DFT results

amorphous InGaZnO4, In atom (bonded to 5 O; 3.99 Å from the defect) at interstitial H (charge +1; as a hydroxyl; nearest metals Ga at 2.4 Å, Zn at 2.4 Å, Zn at 2.5 Å, Zn at 2.8 Å and Ga at 2.9 Å) | r2SCAN (remark: such values missed their lab check, which had only other elements; a learned potential made the glass; the sign means little, as η is near 1) | quadrupole coupling C_Q of ¹¹⁵In -76 MHz | field-gradient asymmetry η 0.95
amorphous InGaZnO_x (In/Ga/Zn molar ratio 3/1/2), In atom (bonded to 5 O at 2.03 to 2.30 Å), quenched, defect-free, sample ID 5 | HSE06 on r²SCAN geometries (remark: such values missed their lab check, which had only other elements; a learned potential made the glass) | quadrupole coupling C_Q of ¹¹⁵In 151 MHz
amorphous InGaZnO_x (In/Ga/Zn molar ratio 4/1/1), In atom (bonded to 5 O and 1 H; to 6 O without the defect; 2.07 Å from the defect) at an O vacancy holding two H (charge +2; as one H on metal and a hydroxyl; the missing O was bonded to 3 In and 1 Zn; nearest metals Zn at 1.9 Å, In at 2.1 Å, In at 2.2 Å, In at 2.4 Å and In at 3.6 Å) | HSE06 on r²SCAN geometries (remark: such values missed their lab check, which had only other elements; a learned potential made the glass) | quadrupole coupling C_Q of ¹¹⁵In 114 MHz
In2O3 (amorphous), In atom (bonded to 5 O; 3.22 Å from the defect) at interstitial H (charge -1; as a hydroxyl; nearest metals In at 2.6 Å, In at 2.7 Å, In at 3.0 Å, In at 3.1 Å and In at 3.2 Å) | LAK on r²SCAN geometries (remark: such values missed their lab check, which had only other elements; a learned potential made the glass; it may ionize in a larger cell; metals trap two of the electrons, and in HSE06 such forms are almost never as stable as charge +1; includes a lasting rearrangement of the glass) | quadrupole coupling C_Q of ¹¹⁵In 263 MHz
amorphous InGaZnO_x (In/Ga/Zn molar ratio 2/1/1), In atom (bonded to 6 O; 3.75 Å from the defect) at an O vacancy holding one H (charge -1; as H on metal; the missing O was bonded to 3 In and 1 Zn; nearest metals Ga at 1.6 Å, In at 1.7 Å, In at 2.4 Å, Zn at 3.0 Å and In at 3.6 Å) | r2SCAN (remark: such values missed their lab check, which had only other elements; a learned potential made the glass; metals trap two of the electrons, and in HSE06 such forms are almost never as stable as charge +1; the sign means little, as η is near 1) | quadrupole coupling C_Q of ¹¹⁵In 141 MHz | field-gradient asymmetry η 0.93
amorphous InGaZnO_x (In/Ga/Zn molar ratio 3/2/1), In atom (bonded to 4 O; to 5 O without the defect; 2.74 Å from the defect) at an O vacancy holding two H (charge +2; as one H on metal and a hydroxyl; the missing O was bonded to 2 In, 1 Ga and 1 Zn; nearest metals Ga at 1.9 Å, Zn at 2.4 Å, In at 2.7 Å, In at 3.0 Å and In at 3.7 Å) | r2SCAN (remark: such values missed their lab check, which had only other elements; a learned potential made the glass) | quadrupole coupling C_Q of ¹¹⁵In -405 MHz | field-gradient asymmetry η 0.36
amorphous InGaZnO_x (In/Ga/Zn molar ratio 3/1/1), In atom (bonded to 6 O at 2.05 to 2.47 Å), quenched, defect-free, sample ID 1 | r²SCAN with semicore states (remark: such values missed their lab check, which had only other elements; a learned potential made the glass) | quadrupole coupling C_Q of ¹¹⁵In 307 MHz
amorphous InGaZnO_x (In/Ga/Zn molar ratio 2/2/1), In atom (bonded to 5 O at 2.09 to 2.27 Å) (the lower in coupling of 2 such), quenched, defect-free, sample ID 7 | r2SCAN (remark: such values missed their lab check, which had only other elements; a learned potential made the glass) | quadrupole coupling C_Q of ¹¹⁵In -151 MHz | field-gradient asymmetry η 0.84
amorphous InGaZnO_x (In/Ga/Zn molar ratio 5/1/3), In atom (bonded to 6 O; to 5 O without the defect; 3.87 Å from the defect) at an O vacancy (charge 0; the missing O was bonded to 1 Ga and 2 Zn; nearest metals Ga at 1.6 Å, Zn at 1.7 Å, Zn at 1.8 Å, In at 3.0 Å and Ga at 3.4 Å) | HSE06 on r²SCAN geometries (remark: such values missed their lab check, which had only other elements; a learned potential made the glass) | quadrupole coupling C_Q of ¹¹⁵In -185 MHz
amorphous InGaZnO_x (In/Ga/Zn molar ratio 5/1/6), In atom (with a share of the trapped electrons; neighbours O at 2.07, 2.11 and 2.14 Å; H at 2.40 Å; nearest metal In at 2.79 Å; 2.09 Å from the defect) at an O vacancy holding one H (charge -1; as H on metal; the missing O was bonded to 2 In and 2 Zn; nearest metals Zn at 2.0 Å, Zn at 2.1 Å, In at 2.1 Å, In at 2.3 Å and In at 3.7 Å) | HSE06 on r²SCAN geometries (remark: such values missed their lab check, which had only other elements; a learned potential made the glass; metals trap two of the electrons, and in HSE06 such forms are almost never as stable as charge +1; includes a lasting rearrangement of the glass) | quadrupole coupling C_Q of ¹¹⁵In -291 MHz | field-gradient asymmetry η 0.20
amorphous ternary oxide containing indium and zinc in a mole ratio of 1 to 1, In atom (bonded to 6 O; 2.90 Å from the defect) at interstitial H (charge -1; as H on metal; nearest metals In at 1.8 Å, In at 2.0 Å, In at 2.9 Å, In at 2.9 Å and In at 3.0 Å) | r2SCAN (remark: such values missed their lab check, which had only other elements; a learned potential made the glass; usually not the lowest form at this charge) | quadrupole coupling C_Q of ¹¹⁵In 116 MHz | field-gradient asymmetry η 0.82